| Compound | System | Method | Remark | Bader charge per area on the Si (positive = electron loss) [e/nm²] |
|---|---|---|---|---|
| fcc Rh(111)/Si/fcc Rh(111) junction with 7.1 Si atoms per nm² | listed from the bottom up, close-packed rows parallel, the two leads aligned | r²SCAN | an idealized interface | 6.0 |